{"compound": "In2Ga2Al2AsSb5", "space_group": "P1", "method": "SCAN", "remark": "doubtful: it includes the strain energy of another functional's geometry", "enthalpy of mixing ΔH_mix from the C2 end members Ga4Al2AsSb5 and In4Al2AsSb5 [meV/atom]": 8.910}